Task: estimate the PBEsol result for the In_Zn× defect in intermetallic CaZnIn in P31m, No. 157 (supercell size: 27 atoms).
Answer: density of electronic states g(E) within roughly 0.4 eV on either side of the Fermi level 0.556 states/eV per atom

Task: estimate the PBEsol result for barium zinc indium germanide (Ba₃ZnInGe₂) in C2/c, No. 15.
Answer: density of electronic states g(E) within roughly 0.4 eV on either side of the Fermi level 0.623 states/eV per atom and formation energy referenced to the Immm phases of Ba₃Zn₂Ge₂ and Ba₃In₂Ge₂ 3.877 meV atom⁻¹